Computed values

Task: estimate the r2SCAN result for Hf2ZrCoIr2Al3 [Amm2].
Answer: heat of formation -0.8 eV/atom

Q: What does HSE06 give for Y₅AsP₄ [#71]?
A: The calculated band gap is 0.0 eV.